Simulation summary

With PET-OMat-S (machine-learned potential), we obtain for FeSr2SO6 (Fm-3m, no. 225) (remark: without LO-TO splitting) a highest phonon wavenumber at q = 0 (without LO–TO splitting) of 702 1/cm.
With DFT (PBEsol), we obtain for DyZnTl (P63/mmc) a mean atomic volume of 23 Å³/atom.